1. TaW (103) (space group P4/nmm): r2SCAN electron work function 4.40 eV